Crystal & Symmetry & System & Method & Energy relative to the unstrained cell [meV/atom] & Mean in-plane stress, positive in tension [GPa] \\
\hline
ordered Sn$_{0.125}$Ge$_{0.75}$Si$_{0.125}$ & Cm & -3% biaxial strain in the (001) plane & PET-OMAD-S (machine-learned potential) & 16.28 & -3.775 \\